[r2SCAN] Ag₂Bi₂SeSF₄ [Amm2] (remark: doubtful: the cell and its end members may not have kept one structure): energy of mixing from AgBiSF2 and AgBiSeF2 in the Cmcm structure = 0.963 meV/atom